First-principles data

Formula & Space group & Theory & Remark & Formation energy [eV per atom] \\
\hline
Al$_{2}$B$_{3}$Ga$_{3}$P$_{8}$ & P222 & r²SCAN & - & -0.36 \\
GaIr$_{6}$Mo & P4/mmm & PET-MAD-S 1.6 (machine-learned potential) & - & -0.29 \\
RhSb$_{2}$Sr$_{6}$ & P-62m & r2SCAN+SOC & doubtful: it includes the strain energy of another functional's geometry & -0.73 \\
Al$_{2}$MgS$_{2}$Se$_{2}$ & C2 & AM05 & - & -1.02 \\
BaSr3Sn2O8 & Cm & GGA-PBEsol & - & -2.50 \\
AsF$_{2}$N & Cmc2$_{1}$ & PET-MAD-S 1.6+D3(BJ) (machine-learned potential) & - & -1.09 \\
Ca$_{2}$CuO$_{6}$Ru & R3 & GGA-PBEsol & - & -1.78 \\
zircon-type ScVO4 & I41/amd & GGA-PBEsol & - & -2.97 \\